Computed values

r2SCAN predicts that a 2D sheet of monoclinic ordered Hf0.5Zr0.5VSe4 (space group C2/m, monoclinic) (1 layer) has a work function of 5.8 eV.
PBEsol gives a (110)-oriented monoclinic Cr2 Mg2 O7 surface (space group C2/m, monoclinic) (9.9 Å film) an electron affinity of 4.4 eV.
BEEF-vdW gives a (100)-oriented orthorhombic Bi1 La1 O3 surface (space group Pnma, orthorhombic) (6.5 Å film) an electron affinity of 3.1 eV.
PBEsol gives a (110)-oriented tetragonal Ge1 Hg1 Sb2 surface (space group I-42d, tetragonal) (9.0 Å film) a work function of 4.4 eV.
r2SCAN predicts that a (010)-oriented monoclinic B3 W4 surface (space group C2/m, monoclinic) (7.7 Å film) has a surface energy of 3.6 J/m2.
PBEsol+U gives cobalt replacing copper (CoCu) in cubic B1 C4 Cu1 N4 (space group P-43m, cubic) (1 in 4) a calculated widest gap near the Fermi level of 2.445 eV and a calculated gap between filled and empty levels of 0.000 eV.
r2SCAN predicts that the (100) surface of Cd2SnSiP4 (space group I-4) (5.8 Å film) has an electron affinity of 3.8 eV.
HSE06 predicts that a (100)-oriented tetragonal As1 Ga1 surface (space group P42/mnm, tetragonal) (6.9 Å film) has a calculated band gap of 1.5 eV. Measurements on bulk As1 Ga1 (zincblende, F-43m) find a band gap of 1.43 eV.